Simulation summary

Q: What does SOGGA11 give for a neutral missing Ga atom (VGa) (site 6 of 7) in Ga7P6Sb in R3m, no. 160 (42-atom cell) (remark: doubtful)?
A: The total spin magnetic moment of the cell is 0.460 μ_B and the maximum site-projected spin moment is 0.043 μ_B.

Q: What does GGA-PBEsol give for a neutral missing Al atom (VAl) (site 2 of 3) in ordered Ga0.5Al0.5As in P3m1, no. 156 (48-atom cell) (remark: doubtful: the moment doesn't fit the electron count, so bands are partly filled on this k-mesh)?
A: The total spin magnetic moment of the cell is 0.575 μ_B and the maximum site-projected spin moment is 0.101 μ_B.